Computed values

HSE06 on r²SCAN geometries run on low-density amorphous structure of InGaZnO4 at 5.24 grams per cubic centimetre, In atom (bonded to 4 O; 3.17 Å from the defect) at an O vacancy holding one H (charge -1; as H on metal; the missing O was bonded to 1 In, 2 Ga and 1 Zn; nearest metals Zn at 1.6 Å, In at 2.0 Å, Ga at 2.3 Å, In at 3.2 Å and Ga at 3.4 Å) (remark: such values missed their lab check, which had only other elements; a learned potential made the glass; it may ionize in a larger cell; metals trap two of the electrons, and in HSE06 such forms are almost never as stable as charge +1) finished: ¹¹⁵In quadrupolar coupling constant C_Q = 259 MHz
optB88-vdW//r²SCAN+rVV10 run on methylated a-SiO2 representing SiOCH, with surface densities of 2.8 nm⁻² for Si-CH3 and 1.4 nm⁻² for OH, inhibitor layer of isopropanol (bound by iPrOH + OH* → C3H7O* + H2O), lateral cell area: 1.45 nm² (remark: r2SCAN+rVV10 missed its lab check on layers' densities and losses; another form might fill its gaps; one patch of a glass that a learned potential made; the slab may have a lower form; this layer may not form) finished: reaction energy per additional molecule on increasing the coverage from 0 to 0.7 nm⁻² = -0.39 eV, reaction energy per additional molecule on increasing the coverage from 0.7 to 1.4 nm⁻² = 0.86 eV